Computed values

Cu3AsSe3S in R3m; revTPSS; calculated Eg: 0.0 eV
BaMoF6 in R-3m; MACE-MPA-0 (machine-learned potential) (remark: without LO-TO splitting); top zone-centre optical mode: 558 cm^-1
Hf3TiPd2 in P4mm, -0.8% biaxial strain in the (001) plane; LDA; electronic density of states near the Fermi level (within about 0.2 eV): 0.648 states/eV per atom; strain energy per atom: 0.978 meV/atom; mean biaxial stress (tension positive): -1.054 GPa
Hg3ZnTe4 in R3m; Stillinger-Weber (force field); lowest zone-centre optic mode frequency (negative when imaginary): 25.82 cm^-1